First-principles data

isolated neutral K–Kr diatomic system, putative electronic ground state | scalar-relativistic r2SCAN | E_HOMO at R = 1.2 Å -2.52 eV | E_HOMO at R = 1.3 Å -3.15 eV | E_HOMO at R = 1.4 Å -3.09 eV | E_HOMO at R = 1.5 Å -2.75 eV | E_HOMO at R = 1.6 Å -2.58 eV | E_HOMO at R = 1.8 Å -2.44 eV
isolated neutral Ar–Rb diatomic system, putative electronic ground state | scalar-relativistic r2SCAN | E_HOMO at R = 1.8 Å -2.36 eV | E_HOMO at R = 2 Å -2.31 eV | E_HOMO at R = 2.2 Å -2.29 eV | E_HOMO at R = 2.4 Å -2.29 eV | E_HOMO at R = 2.6 Å -2.30 eV | E_HOMO at R = 2.8 Å -2.31 eV
isolated neutral Ru–Os diatomic system, putative electronic ground state | scalar-relativistic r2SCAN | E_HOMO at R = 0.4 Å -4.42 eV | E_HOMO at R = 0.45 Å -3.77 eV | E_HOMO at R = 0.5 Å -3.23 eV | E_HOMO at R = 0.6 Å -3.88 eV | E_HOMO at R = 0.7 Å -4.47 eV | E_HOMO at R = 0.8 Å -4.22 eV
isolated neutral Sr–Ru diatomic system, putative electronic ground state | scalar-relativistic r2SCAN | E_HOMO at R = 0.3 Å -1.32 eV | E_HOMO at R = 0.35 Å -2.50 eV | E_HOMO at R = 0.45 Å -3.05 eV | E_HOMO at R = 0.5 Å -3.24 eV | E_HOMO at R = 0.6 Å -3.29 eV | E_HOMO at R = 0.7 Å -3.41 eV
an isolated pair of neutral Kr and Lu atoms, lowest electronic state found | scalar-relativistic r2SCAN | E_HOMO at R = 3.75 Å -2.57 eV
an isolated pair of neutral Sr and Cd atoms, lowest electronic state found | scalar-relativistic r2SCAN | E_HOMO at R = 1.3 Å -3.36 eV | E_HOMO at R = 1.4 Å -3.26 eV | E_HOMO at R = 1.5 Å -3.14 eV | E_HOMO at R = 1.6 Å -3.02 eV | E_HOMO at R = 1.8 Å -2.77 eV | E_HOMO at R = 2 Å -3.29 eV
isolated neutral Hg–Pb diatomic system, putative electronic ground state | scalar-relativistic r2SCAN | E_HOMO at R = 2.8 Å -4.19 eV
isolated neutral F–Zn diatomic system, putative electronic ground state | scalar-relativistic r2SCAN | E_HOMO at R = 0.15 Å -1.37 eV | E_HOMO at R = 0.2 Å -1.74 eV | E_HOMO at R = 0.25 Å -1.93 eV | E_HOMO at R = 0.3 Å -4.73 eV | E_HOMO at R = 0.35 Å -3.92 eV | E_HOMO at R = 0.4 Å -3.58 eV
an isolated pair of neutral Rb and Cd atoms, lowest electronic state found | scalar-relativistic r2SCAN | E_HOMO at R = 3.5 Å -2.46 eV
isolated neutral O–W diatomic system, putative electronic ground state | scalar-relativistic r2SCAN | E_HOMO at R = 0.5 Å -4.81 eV | E_HOMO at R = 0.6 Å -4.56 eV | E_HOMO at R = 0.7 Å -2.97 eV | E_HOMO at R = 0.8 Å -3.49 eV | E_HOMO at R = 0.9 Å -3.38 eV | E_HOMO at R = 1 Å -4.23 eV
isolated neutral Ag–Ir diatomic system, putative electronic ground state | scalar-relativistic r2SCAN | E_HOMO at R = 0.9 Å -5.25 eV | E_HOMO at R = 1 Å -5.37 eV | E_HOMO at R = 1.1 Å -5.30 eV | E_HOMO at R = 1.2 Å -4.64 eV | E_HOMO at R = 1.3 Å -4.33 eV | E_HOMO at R = 1.4 Å -4.01 eV
isolated neutral In–W diatomic system, putative electronic ground state | scalar-relativistic r2SCAN | E_HOMO at R = 0.4 Å -5.04 eV | E_HOMO at R = 0.45 Å -4.89 eV | E_HOMO at R = 0.5 Å -4.68 eV | E_HOMO at R = 0.6 Å -4.98 eV | E_HOMO at R = 0.7 Å -4.62 eV | E_HOMO at R = 0.8 Å -4.37 eV
isolated neutral Zn–Mo diatomic system, putative electronic ground state | scalar-relativistic r2SCAN | E_HOMO at R = 1.3 Å -4.19 eV | E_HOMO at R = 1.4 Å -4.10 eV | E_HOMO at R = 1.5 Å -3.94 eV | E_HOMO at R = 1.6 Å -3.69 eV | E_HOMO at R = 1.8 Å -3.89 eV | E_HOMO at R = 2 Å -4.01 eV
isolated neutral S–S atom pair, putative electronic ground state | scalar-relativistic r2SCAN | E_HOMO at R = 0.45 Å -7.13 eV | E_HOMO at R = 0.5 Å -6.87 eV | E_HOMO at R = 0.6 Å -4.94 eV | E_HOMO at R = 0.7 Å -3.14 eV | E_HOMO at R = 0.8 Å -2.85 eV | E_HOMO at R = 0.9 Å -3.28 eV
isolated neutral He–Co diatomic system, putative electronic ground state | scalar-relativistic r2SCAN | E_HOMO at R = 0.25 Å -5.44 eV | E_HOMO at R = 0.3 Å -5.51 eV | E_HOMO at R = 0.35 Å -5.62 eV | E_HOMO at R = 0.4 Å -5.76 eV | E_HOMO at R = 0.45 Å -5.88 eV | E_HOMO at R = 0.5 Å -5.74 eV
isolated neutral Cu–Rb diatomic system, putative electronic ground state | scalar-relativistic r2SCAN | E_HOMO at R = 0.25 Å -3.12 eV | E_HOMO at R = 0.3 Å -3.81 eV | E_HOMO at R = 0.35 Å -4.56 eV | E_HOMO at R = 0.4 Å -5.45 eV | E_HOMO at R = 0.45 Å -3.61 eV | E_HOMO at R = 0.5 Å -3.77 eV
isolated neutral He–Mo diatomic system, putative electronic ground state | scalar-relativistic r2SCAN | E_HOMO at R = 0.07 Å -4.34 eV | E_HOMO at R = 0.1 Å -4.26 eV | E_HOMO at R = 0.125 Å -4.27 eV | E_HOMO at R = 0.15 Å -4.31 eV | E_HOMO at R = 0.2 Å -4.44 eV | E_HOMO at R = 0.25 Å -4.47 eV
an isolated pair of neutral B and Au atoms, lowest electronic state found | scalar-relativistic r2SCAN | E_HOMO at R = 0.5 Å -4.89 eV | E_HOMO at R = 0.6 Å -4.88 eV | E_HOMO at R = 0.7 Å -3.73 eV | E_HOMO at R = 0.8 Å -4.69 eV | E_HOMO at R = 0.9 Å -4.73 eV | E_HOMO at R = 1 Å -4.84 eV
an isolated pair of neutral H and Br atoms, lowest electronic state found | scalar-relativistic r2SCAN | E_HOMO at R = 0.05 Å -9.49 eV | E_HOMO at R = 0.07 Å -9.47 eV | E_HOMO at R = 0.1 Å -9.43 eV | E_HOMO at R = 0.125 Å -9.37 eV | E_HOMO at R = 0.15 Å -9.31 eV | E_HOMO at R = 0.2 Å -9.22 eV
isolated neutral He–Ar diatomic system, putative electronic ground state | scalar-relativistic r2SCAN | E_HOMO at R = 0.25 Å -2.42 eV | E_HOMO at R = 0.3 Å -3.21 eV | E_HOMO at R = 0.35 Å -3.72 eV | E_HOMO at R = 0.4 Å -3.88 eV | E_HOMO at R = 0.45 Å -3.86 eV | E_HOMO at R = 0.5 Å -3.77 eV
isolated neutral Sc–Zn diatomic system, putative electronic ground state | scalar-relativistic r2SCAN | E_HOMO at R = 0.2 Å -4.52 eV | E_HOMO at R = 0.25 Å -4.19 eV | E_HOMO at R = 0.3 Å -5.09 eV | E_HOMO at R = 0.35 Å -4.36 eV | E_HOMO at R = 0.4 Å -4.39 eV | E_HOMO at R = 0.45 Å -4.69 eV
isolated neutral N–Tl diatomic system, putative electronic ground state | scalar-relativistic r2SCAN | E_HOMO at R = 1.1 Å -6.29 eV | E_HOMO at R = 1.2 Å -6.36 eV | E_HOMO at R = 1.3 Å -6.36 eV | E_HOMO at R = 1.4 Å -6.27 eV | E_HOMO at R = 1.5 Å -6.13 eV | E_HOMO at R = 1.6 Å -5.96 eV
isolated neutral I–Ba diatomic system, putative electronic ground state | scalar-relativistic r2SCAN | E_HOMO at R = 0.8 Å -3.96 eV | E_HOMO at R = 0.9 Å -3.32 eV | E_HOMO at R = 1 Å -3.13 eV | E_HOMO at R = 1.1 Å -2.75 eV | E_HOMO at R = 1.2 Å -1.89 eV | E_HOMO at R = 1.3 Å -2.69 eV
isolated neutral Cu–W diatomic system, putative electronic ground state | scalar-relativistic r2SCAN | E_HOMO at R = 1.4 Å -4.54 eV | E_HOMO at R = 1.5 Å -4.52 eV | E_HOMO at R = 1.6 Å -4.53 eV | E_HOMO at R = 1.8 Å -4.46 eV | E_HOMO at R = 2 Å -4.37 eV | E_HOMO at R = 2.2 Å -4.38 eV